First-principles data

LDA predicts that Rb3ClBr2 (space group P-3m1) has a lowest ω_opt(Γ) (< 0 if imaginary) of 56.80 cm-1. rVV10 gives SnTiMoS₆ (space group P3m1, No. 156) a density of states within about 0.2 eV of the Fermi energy of 0.265 states/eV per atom. optPBE-vdW gives Ge₃N (space group Cmmm, No. 65) a formation energy per atom of 0.47 eV per atom. HSE06 predicts that Ba₂CdS₃ (space group Pnma, No. 62) has a calculated energy gap of 3.05 eV. rev-vdW-DF2 gives SrPbZn₂O₂S₂ (space group P3m1, No. 156) (-1.2% uniaxial strain along [11-20]) a photon energy at which the absorption coefficient reaches 10 μm⁻¹ of 2.989 eV, a reflectivity R(λ = 589 nm) of 23.40 %, a refractive index at a wavelength of 589 nm of 2.874, an imaginary part of the refractive index at 589 nm of 0.005, a refractive index at a wavelength of 193 nm of 2.118 and an imaginary part of the refractive index at 193 nm of 1.810. r2SCAN gives SrCaNI (space group R3̄m, No. 166) an effective mass of electrons of 0.53 m_e. r2SCAN+D3(BJ) gives TiSe₃ (space group Cmcm, No. 63) a cell volume per atom of 21.8 A^3/atom. HSE06 gives Sn6SSeTe4 (space group Cm) a cell volume per atom of 30.8 A^3/atom. rVV10 predicts that C4Cl6 (space group C2/m) (at 3 GPa) has a cell volume per atom of 18.6 A^3/atom. r2SCAN predicts that Ru₃PdGa₄ (space group R3̄m, No. 166) has a calculated energy gap of 0.00 eV. LDA gives Cr₃Pt₅ (space group P4/mmm, No. 123) a net magnetic moment μ of 0.10 μB per atom. HSE06 predicts that ScRuZn₅ (space group P4/mmm, No. 123) (+1.2% biaxial strain in the (001) plane) has a density of states within about 0.2 eV of the Fermi energy of 0.520 states/eV per atom, a total energy per atom referenced to zero strain of 1.366 meV per atom and an average in-plane stress (tensile positive) of 1.041 GPa.